Simulation summary

Crystal	Space group	Case	Method	Remark	Result
TiZr3Mo2C3	P3m1	-	GGA-PBEsol	-	density of states within about 0.2 eV of the Fermi level 1.006 states/eV per atom
Mg3ZnSeTe3	Cm	-	r²SCAN	-	mean electron mass 0.19 m_e
Ni6InSn	P-6m2	-	r²SCAN	-	energy of formation -0.09 eV/atom
Zr2InN	R-3m	-	GGA-PBEsol	-	bulk modulus 142 GPa
BaBO3	P1	-	r²SCAN	doubtful	hole mass (harmonic mean over directions) 3.739 m_e
Zr2VSi2	P4/mbm	-	GGA-PBEsol	-	elastic constant C33 247.1 GPa; elastic constant C44 139.7 GPa; Poisson's ratio (Hill average) 0.224; longitudinal speed of sound in a polycrystal 7.231 km/s; transverse speed of sound in a polycrystal 4.313 km/s; elastic Debye temperature 557.7 K
CsGaSe2	C2/c	-	r2SCAN+D4	-	calculated band gap 2.95 eV
CsRbSn2O3	C2	on the lattice of CsKSn2O3	r²SCAN	without LO-TO splitting	top optical phonon 676 cm-1
Ta2HfSiC4	P3m1	-	HSE	-	volume 13.5 Å³/atom
Na3Ag3Sb2	R-3m	+2% uniaxial strain along [0001]	GGA-PBEsol	-	calculated smallest direct gap 0.462 eV
CaCdF4	P4/mmm	-	r²SCAN	-	volume 13.3 Å³/atom
LiZn2GaAl	F222	-	GGA-PBEsol	-	volume 17.2 Å³/atom